PBE0-D3(BJ) on r2SCAN+rVV10 geometries run on amorphous GeSe, reaction Ge-Se + H2O → Ge-OH + H-Se of one molecule with one Ge-Se bond, at one 2.52 Å bond picked for a low transition state, with the attacked Ge bonded to 3 Se, and the leaving Se to 2 Ge at an angle of 89° to the bond (remark: barely checked against measurements; a learned potential made the glass; probably about 0.2 eV too low, to judge by coupled cluster on molecules; the attacked bond doesn't fully break; a higher saddle may lie on the way) finished: TS energy (relative to the isolated molecule and bare glass) = 0.60 eV, reaction barrier measured from the molecule's most stable state beside the bond = 0.97 eV
r2SCAN on r2SCAN+rVV10 geometries run on amorphous-phase As2Se3, reaction As-As + HCl → As-Cl + H-As of one molecule with one As-As bond, one bond chosen as typical (2.5 Å), attacked As coordinated by 2 Se and 1 As, leaving As by 2 Se and 1 As, angles to the bond 89°, 101° (remark: barely checked against measurements; a learned potential made the glass; probably about 0.2 eV too low, to judge by coupled cluster on molecules; the highest of 2 saddles) finished: TS energy (relative to the isolated molecule and bare glass) = 1.36 eV, reaction barrier measured from the molecule's most stable state beside the bond = 0.88 eV
r2SCAN+rVV10 run on amorphous-phase Ta2O5, reaction Ta-O + HBr → Ta-Br + H-O of one molecule with one Ta-O bond, one bond chosen for a low-lying TS, d(Ta–O) = 2.01 Å, ∠Ta–O–Ta = 100° and 141° from this bond, 5 O on the attacked Ta, 3 Ta on the leaving O (remark: barely checked against measurements; a learned potential made the glass; probably about 0.2 eV too low, to judge by coupled cluster on molecules; the search is unsure in glasses with a metal; the attacked bond doesn't fully break) finished: TS energy (relative to the isolated molecule and bare glass) = 0.60 eV, reaction barrier measured from the molecule's most stable state beside the bond = 0.31 eV
PBE0-D3(BJ) on r2SCAN+rVV10 geometries run on bond-switching model of amorphous SiO2 at normal density, reaction Si-O + HBr → Si-Br + H-O of one molecule with one Si-O bond, one bond selected for low E_product, r = 1.63 Å, θ(Si–O–Si) = 133°, nearest neighbors of attacked Si: 4 O, of leaving O: 2 Si (remark: barely checked against measurements; the glass is a bond-switching model; probably about 0.2 eV too low, to judge by coupled cluster on molecules) finished: TS energy (relative to the isolated molecule and bare glass) = 0.60 eV, reaction barrier measured from the molecule's most stable state beside the bond = 1.10 eV
r2SCAN on r2SCAN+rVV10 geometries run on amorphous-phase GeS2, reaction S-S + H2O → S-OH + H-S of one molecule with one S-S bond, typical single bond, r = 2.02 Å, attacked S (1 S, 1 Ge), leaving S (1 S, 1 Ge, 105° to the bond) (remark: barely checked against measurements; a learned potential made the glass; probably about 0.2 eV too low, to judge by coupled cluster on molecules; the highest of 2 saddles) finished: TS energy (relative to the isolated molecule and bare glass) = 2.56 eV, reaction barrier measured from the molecule's most stable state beside the bond = 2.74 eV
HSE06-D3(BJ)//r2SCAN+rVV10 run on Ge(100)-(2×1), with one H on each dimer atom, etch step (*Ge)2(*GeH)Ge(NH2) + HCl(g) → (*Ge)2GeCl(NH2) + *GeH2 (HCl breaking the Ge-Ge dimer bond), 1.28 nm² cell (remark: r2SCAN+rVV10 missed its lab check on barriers; a higher saddle may lie on the way) finished: TS energy relative to isolated reactants = 0.90 eV, reverse activation barrier = 1.61 eV
rev-vdW-DF2//r2SCAN+rVV10 run on Si(100)-(2×1) passivated with one Cl per dimer atom (two per dimer), etch step (*Si)SiCl3 + Br(g) → *Si• + SiBrCl3(g) (Br• breaking the last Si-Si back bond; once the site has reacted with 2 Cl2), 1.18 nm^2 surface supercell (remark: r2SCAN+rVV10 missed its lab check on barriers; a lower path may exist; includes the strain of a crowded layer; semilocal DFT tends to lower or remove radicals' barriers; without the halogen atom's spin-orbit coupling) finished: transition state energy with respect to the separated reactants = 0.10 eV
r2SCAN+rVV10 run on hydroxylated β-Ga2O3(010), with 5.8 terminal OH and 5.8 bridging OH per nm², reaction O-H* + Sn(OMe)4 → O-Sn(OMe)3* + MeOH (first ligand exchange), 1.37 nm² cell (remark: this method missed its lab check on barriers; a higher saddle may lie on the way) finished: ETS relative to separated reactants = -2.37 eV, reverse activation energy from the adsorbed products = 0.01 eV
rev-vdW-DF2 on r2SCAN+rVV10 geometries run on phosphosilicate glass with one P to eight Si (modelled as Si32P4O74), reaction P=O + HCl → P(Cl)-OH of one molecule with one P=O bond, at one 1.45 Å bond picked as typical, with the attacked P bonded to O at 1.45, O at 1.57, O at 1.58 and O at 1.58 Å, and the double bond's O to 1 P (remark: barely checked against measurements; the glass is a bond-switching model; probably about 0.2 eV too low, to judge by coupled cluster on molecules) finished: TS energy (relative to the isolated molecule and bare glass) = 1.41 eV, reaction barrier measured from the molecule's most stable state beside the bond = 1.53 eV
r2SCAN+rVV10 run on SiOCN (amorphous, 11 at% H, model formula Si40O40N18C10H14), reaction Si-C + HCl → Si-Cl + H-C of one molecule with one Si-C bond, arithmetic mean across 3 typical bonds (remark: barely checked against measurements; the glass is a bond-switching model; probably about 0.2 eV too low, to judge by coupled cluster on molecules; many such bonds gave no path; at some sites a higher saddle may lie on the way) finished: TS energy (relative to the isolated molecule and bare glass) = 1.68 eV, reaction barrier measured from the molecule's most stable state beside the bond = 2.13 eV
PBE0-D3(BJ) on r2SCAN+rVV10 geometries run on amorphous-phase InGaZnO4, reaction In-O + NH3 → In-NH2 + H-O of one molecule with one In-O bond, for one 2.09 Å bond chosen for a low-energy transition state, attacked In bonded to 5 O, leaving O bonded to 1 Zn and 2 In at 93° and 132° to that bond (remark: barely checked against measurements; a learned potential made the glass; other bonds change too; probably about 0.2 eV too low, to judge by coupled cluster on molecules; the search is unsure in glasses with a metal; includes a lasting rearrangement of the glass; a higher saddle may lie on the way) finished: TS energy (relative to the isolated molecule and bare glass) = 0.69 eV
r2SCAN on r2SCAN+rVV10 geometries run on amorphous-phase Si2N2O, reaction Si-O + CH3OH → Si-OCH3 + H-O of one molecule with one Si-O bond, lowest value found among bonds of this type (remark: barely checked against measurements; a learned potential made the glass; probably about 0.2 eV too low, to judge by coupled cluster on molecules; the attacked bond doesn't fully break) finished: TS energy (relative to the isolated molecule and bare glass) = 0.39 eV
rev-vdW-DF2 on r2SCAN+rVV10 geometries run on amorphous-phase WO3, reaction W-O + HCl → W-Cl + H-O of one molecule with one W-O bond, one typical bond, r = 1.81 Å, θ(W–O–W) = 124°, nearest neighbors of attacked W: 4 O, of leaving O: 2 W (remark: barely checked against measurements; a learned potential made the glass; its cells are open ones, with large voids; probably about 0.2 eV too low, to judge by coupled cluster on molecules; the search is unsure in glasses with a metal; the attacked bond doesn't fully break) finished: TS energy (relative to the isolated molecule and bare glass) = 0.60 eV, reaction barrier measured from the molecule's most stable state beside the bond = 1.08 eV
r2SCAN+rVV10 run on fluorosilicate glass (SiOF) with 7% F (modelled as Si36F8O68), reaction Si-O + H2S → Si-SH + H-O of one molecule with one Si-O bond, lowest found in a search over such bonds (remark: barely checked against measurements; the glass is a bond-switching model; probably about 0.2 eV too low, to judge by coupled cluster on molecules) finished: TS energy (relative to the isolated molecule and bare glass) = 1.25 eV
rev-vdW-DF2 on r2SCAN+rVV10 geometries run on amorphous-phase HfAl2O5, reaction Hf-O + H2 → Hf-H + H-O of one molecule with one Hf-O bond, for one 2.09 Å bond chosen for a low-energy transition state, attacked Hf bonded to 6 O, leaving O bonded to 2 Al and 1 Hf at 99° and 111° to that bond (remark: barely checked against measurements; a learned potential made the glass; other bonds change too; probably about 0.2 eV too low, to judge by coupled cluster on molecules; the search is unsure in glasses with a metal; the attacked bond doesn't fully break) finished: TS energy (relative to the isolated molecule and bare glass) = 1.34 eV
r2SCAN+rVV10 run on β-Si3N4(10-10) surface with 4.5 NH2 groups and 4.5 NH groups per nm², etch step (*N)2SiF2 + HF(g) + HF(g) → (*N)SiF3 + *NH + HF(g) (HF breaking the Si-N back bond, with a second HF as the proton's relay; once the site has reacted with 1 HF), supercell cross-section 1.32 nm² (remark: this method missed its lab check on barriers; a higher saddle may lie on the way) finished: TS energy relative to isolated reactants = 0.16 eV, reverse activation energy relative to the adsorbed products = 1.83 eV